Simulation summary

Crystal, Symmetry, Case, Theory, Remark, Highest zone-center phonon [cm⁻¹]
C₁₄H₄S₁₂, P-1, pressurized to 2 GPa, CHGNet 0.3.0+D3(BJ) (machine-learned potential), without LO-TO splitting, 3229
Cd3 Hg2 S3 Te2, R3m, -, PBEsol, without LO-TO splitting, 281